DFT results

According to ωB97X-D3(BJ), an intermediate of the gas-phase protolysis TaI5 + (CH3)2NNH2 → Ta(CH3N(CH3)NH)I4 + HI (singlet, whose only reacting bonds are the old H-N and the new Ta-N) has an entropy change from the isolated reactants at 298 K and 1 bar of -184.1 J/(mol K) and a Hirshfeld partial charge summed over the first reactant's atoms of -0.37 e.
At the ωB97X-D3(BJ) level, the pre-reactive complex for gas-phase ligand exchange between Sn(C2H5)2(CH3)2 and Zn(C2H5)2 to form Sn(C2H5)3(CH3) and Zn(C2H5)(CH3) (singlet) shows an entropy change from the isolated reactants at 298 K and 1 bar of -183.8 J/(mol K) and a Hirshfeld partial charge summed over the first reactant's atoms of 0.01 e.
According to ωB97X-D3(BJ), the pre-reaction complex of the gas-phase reaction MoOF4 + Si(OSiH3)3 → MoF4 + Si(O)(OSiH3)3 (doublet; second reactant: a molecular model of an E′ centre, which is a threefold Si with an unpaired electron; surface modeled: silica) has an entropy change from the isolated reactants at 298 K and 1 bar of -167.5 J/(mol K), a Hirshfeld partial charge summed over the first reactant's atoms of 0.05 e and a net unpaired spin population on the atoms from the first reactant of 0.01.
According to ωB97X-D3(BJ), the reactant complex of the gas-phase ligand exchange NiCp(NO) + Al(CH3)3 → Ni(CH3)(NO) + Al(CH3)2Cp (singlet) (remark: spin-contaminated) has an entropy change from the isolated reactants at 298 K and 1 bar of -154.0 J/(mol K), a Hirshfeld partial charge summed over the first reactant's atoms of 0.15 e and an absolute net spin density on the first-reactant fragment of 0.02.
According to ωB97X-D3(BJ), the reactant complex of the gas-phase abstraction Ti(N(CH3)2)2Cl2 + SiH3 → Ti(N(CH3)2)2Cl + SiH3Cl (doublet) has an entropy change from the isolated reactants at 298 K and 1 bar of -150.8 J/(mol K), a r_Ti–Si (extra reactant–reactant bond) of 2.85 Å, a MBO of the extra Ti–Si bond between the two reactants of 0.35, a Hirshfeld partial charge summed over the first reactant's atoms of 0.00 e and a net unpaired spin population on the atoms from the first reactant of 0.39.
According to ωB97X-D3(BJ) (ωB97X-V for some structures), the reactant complex of the gas-phase protolysis RuO(OH)F3 + H2O → RuO(OH)2F2 + HF (singlet) has an entropy change from the isolated reactants at 298 K and 1 bar of -141.5 J/(mol K).
At the ωB97X-D3(BJ) level, the reactant complex of the gas-phase protolysis In(NH2)2Cl + NH3 → In(NH2)3 + HCl (singlet) shows an entropy change from the isolated reactants at 298 K and 1 bar of -135.6 J/(mol K) and a Hirshfeld partial charge summed over the first reactant's atoms of -0.26 e.
At the ωB97X-D3(BJ) level, the reactant complex of the gas-phase protolysis Ga(C2H5)2(CH3O) + CH3OH → Ga(C2H5)(CH3O)2 + C2H6 (singlet) shows an entropy change from the isolated reactants at 298 K and 1 bar of -162.7 J/(mol K) and a Hirshfeld partial charge summed over the first reactant's atoms of -0.17 e.
At the ωB97X-D3(BJ) level, the product complex of the gas-phase protolysis Nb(N(CH3)2)5 + N2H4 → Nb(N(CH3)2)4(NH2NH) + HN(CH3)2 (singlet) shows an entropy change from the isolated reactants at 298 K and 1 bar of -184.1 J/(mol K) and a Hirshfeld partial charge summed over the first reactant's atoms of 0.04 e.
According to ωB97X-D3(BJ), the initial complex formed between HfFI3 and HF in the gas phase before protolytic cleavage to HfF2I2 and HI (singlet) has an entropy change from the isolated reactants at 298 K and 1 bar of -122.2 J/(mol K) and a Hirshfeld partial charge summed over the first reactant's atoms of -0.11 e.
According to ωB97X-D3(BJ), the product-complex minimum on the gas-phase potential energy surface for the protolysis HfF3I + HI → HfF2I2 + HF (singlet) has an entropy change from the isolated reactants at 298 K and 1 bar of -125.0 J/(mol K) and a Hirshfeld partial charge summed over the first reactant's atoms of -0.07 e.
At the ωB97X-D3(BJ) level, the initial complex formed between SiCl(CH3)(OH)2 and H2O in the gas phase before protolytic cleavage to SiCl(OH)3 and CH4 (singlet) shows an entropy change from the isolated reactants at 298 K and 1 bar of -134.4 J/(mol K) and a Hirshfeld partial charge summed over the first reactant's atoms of -0.05 e.
At the ωB97X-D3(BJ) level, the reactant complex of the gas-phase oxidative addition CoCl2 + CH3CH2I → Co(C2H5)Cl2I (quartet) shows an entropy change from the isolated reactants at 298 K and 1 bar of -131.9 J/(mol K), a Hirshfeld partial charge summed over the first reactant's atoms of -0.28 e and a net unpaired spin population on the atoms from the first reactant of 2.91.
At the ωB97X-D3(BJ) level, the reactant complex (RC) of MoOCl4 + CH3C(O)OH → MoO(CH3C(O)O)Cl3 + HCl, a gas-phase protolysis (singlet) shows an entropy change from the isolated reactants at 298 K and 1 bar of -158.9 J/(mol K) and a Hirshfeld partial charge summed over the first reactant's atoms of -0.11 e.
According to ωB97X-D3(BJ), an intermediate of the gas-phase ligand exchange MoF5 + Al(N(CH3)2)3 → Mo(N(CH3)2)F4 + Al(N(CH3)2)2F (doublet, with both the old and the new bonds) has an entropy change from the isolated reactants at 298 K and 1 bar of -198.5 J/(mol K), a Hirshfeld partial charge summed over the first reactant's atoms of -0.10 e and a net unpaired spin population on the atoms from the first reactant of 0.99.
According to ωB97X-D3(BJ), the reactant complex of the gas-phase reaction Ru(C2H5)Cp(CO)2 + Si(CH3)(OSiH3)3 → Ru(C2H5)(CH3)(CO)2 + Si(OSiH3)3(cyclo[CHCHCHCHCH]) (singlet; second reactant: a molecular model of a methyl; surface modeled: a low-k organosilicate) has an entropy change from the isolated reactants at 298 K and 1 bar of -180.6 J/(mol K) and a Hirshfeld partial charge summed over the first reactant's atoms of 0.03 e.